First-principles data

Crystal; Space group; Functional; Remark; Result
orthorhombic ScOs3B4; Pmmn, no. 59; r2SCAN meta-GGA; -; computed energy gap 0.00 eV
MnP2O6; I-42m; r2SCAN, Reuss's bound at 300 K; -; B_R (300 K, r2SCAN) 20 GPa
cubic Sm3Cu3Sb4; I-43d, no. 220; GGA-PBE; 4f moments left out; net magnetic moment μ 0.00 Bohr magnetons per atom
HfAuIn; F-43m; r2SCAN meta-GGA; -; net magnetic moment μ 0.00 Bohr magnetons per atom